First-principles data

Q: What does VASP (PBEsol) give for Nb-doped MoSe2 (10^19.3 cm⁻³) grown at 1100 °C with an anion share of 0.75?
A: The log₁₀ of the valence-band hole concentration in cm⁻³ is 18.85, the acceptor ionization energy is 0.0840 eV, the solid solubility as log10(atoms/cm³) is 21.17 and the chemical potential excess over saturation is -1.04 eV.

Q: What does r²SCAN+rVV10 give for Os1 P4 Si4 [P1]?
A: The formation energy per atom is -0.4 eV per atom.

Q: What does r²SCAN+rVV10 give for Bi1 Ca1 Cu1 [P6_3/mmc]?
A: The magnetic moment per atom is 0.0 μB/atom.

Task: estimate the PBE result for the (102) La1 Y1 surface [P4/nmm].
Answer: WF 3.2 eV

Task: estimate the r²SCAN result for the (111) Be1 Ir3 Pa1 surface [Pm-3m].
Answer: specific surface energy 1.6 J/m^2

Q: What does RPBE give for As1 Ca2 Pd8 [P4/mmm] (compare: mixture)?
A: The volume calculated with the RPBE functional is 18.01 Å^3/atom and the formation energy computed using the RPBE functional is -0.502 eV per atom.

Task: estimate the rev-vdW-DF2 result for Br2 N1 Sc2 [R-3m].
Answer: mean atomic volume 19 Å^3/atom

Task: estimate the r²SCAN+rVV10 result for Hf1 O4 Sn1 [Cmmm].
Answer: electron DOS mass 0.37 m_0, lightest principal electron mass 0.34 m_0, m*e along the heaviest axis 0.43 m_0, energy separation to the next conduction band at the CBM 2.00 eV, density of states effective mass of holes mdh 1.76 m_0 and lowest hole effective mass in any crystal direction 1.70 m_0

Task: estimate the DFT code (r²SCAN) result for Ge–25% Si alloy with aluminum doping of 10^19.4 cm⁻³, grown at 850 °C under a hydrogen partial pressure of 10^−1.5 bar and post-annealed at 650 °C.
Answer: log₁₀ of the valence-band hole concentration in cm⁻³ 19.40, acceptor ionization energy 0.0137 eV and chemical potential excess over saturation -0.521 eV

Task: estimate the r²SCAN+rVV10 result for Ca1 Cd1 N1 [P4/nmm].
Answer: crystal density 5.33 g/cm3, cohesive energy (E_coh) 3.35 eV per atom and electronic density of states at the Fermi level N(EF) 0.403 per eV per atom

Task: estimate the LDA result for Al1 In1 O6 Te1 [P312].
Answer: formation energy per atom -2.1 eV per atom

Q: What does PBEsol give for AgCuZnCl4 [Pc]?
A: The formation energy per atom is -0.7 eV per atom.

Q: What does PBE give for the H2N–Si(O)–O–Si–CN surface dimer at +0.5% strain?
A: The strain and steric energy is 0.51 eV per dimer and the ionization energy (IE) is 5.57 eV.

Q: What does r²SCAN+rVV10 give for TlInO2Cl2 [P21/m]?
A: The magnetic moment per atom is 0.0 μB/atom.

Q: What does r²SCAN ΔSCF with a full core hole give for the H3C-Si-NH-Si-OCH3 dimer configuration (strain ε = +1.5%)?
A: The ΔEB(N 1s) is -0.86 eV and the Si 2p chemical shift for the right-hand atom is 1.30 eV.

Q: What does r²SCAN+rVV10 give for Hf1 S4 Zn2 [P-3m1]?
A: The calculated minimum direct band gap is 1.85 eV.

Task: estimate the r²SCAN result for B1 N1 Ni1 Tb1 [P4/nmm].
Answer: crystal density 8.79 g/cm3, energy above the lowest-energy combination of other phases -19 meV atom⁻¹ and electronic density of states at the Fermi level N(EF) 0.35 per eV per atom

Task: estimate the r²SCAN+rVV10 result for the (100) Br2 Mo1 O2 surface [Cc].
Answer: electron affinity Eea calculated with a semilocal XC functional 5.66 eV and VBM depth below vacuum (semi-local functional) 7.23 eV

Q: What does r²SCAN+rVV10 give for double perovskite Cs2LiLuCl6?
A: The formation energy per atom is -2.5 eV per atom.

Task: estimate the r²SCAN+rVV10 result for half-Heusler LiCdAs.
Answer: crystal density 5.29 g/cm3, energy above the lowest-energy combination of other phases -74 meV atom⁻¹ and cohesive energy (E_coh) 2.58 eV per atom

Task: estimate the r²SCAN+D4 result for the (010) Br1 O2 Sb1 Zn1 surface [Cmcm].
Answer: ionisation energy 7.6 eV

Q: What does r²SCAN give for the (100) fcc RhH surface?
A: The specific surface energy is 1.5 J/m^2.

Task: estimate the r²SCAN+rVV10 result for Pd3In3Ga4 [Im-3m].
Answer: mean atomic volume 19 Å^3/atom

Q: What does r²SCAN+rVV10 give for Ac2 Hg1 Pd2 [Pmmn]?
A: The magnetic moment per atom is 0.0 μB/atom.

Task: estimate the r²SCAN result for LiRhF4 [P21/c].
Answer: magnetic moment per atom 0.0 μB/atom

Task: estimate the r²SCAN result for KPt2B2H [P4/mmm].
Answer: formation energy per atom -0.3 eV per atom

Task: estimate the the study of a defect (r²SCAN, against HSE06's band edges) result for a H interstitial in As2 P12 Sn1 Zn1 [Pnma].
Answer: defect formation enthalpy at mid-gap EF under the growth conditions most favourable to the defect 1.59 eV and formation energy of H_i⁺ at the VBM 0.77 eV

Q: What does VASP (LDA) give for Hg knocked out of InSb at −1.1% strain?
A: The displacement threshold is 5.05 eV, the threshold electron beam energy for displacement damage is 345 keV, the return barrier is 0.212 eV and the relaxation volume of the pair is -24.5 Å^3.

Task: estimate the HSE (33% exact exchange) defect energies in mass action result for Be-doped GaSb (10^20.7 cm⁻³) grown at 700 °C with an anion share of 0.79.
Answer: log₁₀ of the valence-band hole concentration in cm⁻³ 20.60, solid solubility as log10(atoms/cm³) 20.19 and chemical potential excess over saturation 0.310 eV

Q: What does r²SCAN+rVV10 give for I6 Pb1 Th1 [Amm2]?
A: The magnetic moment per atom is 0.0 μB/atom.

Task: estimate the r²SCAN result for the (111) Er2 Pt1 surface [Fm-3m].
Answer: specific surface energy 0.9 J/m^2

Task: estimate the r²SCAN result for N6 Sc5 Ta1 [C2/m].
Answer: calculated band-gap energy 0.0 eV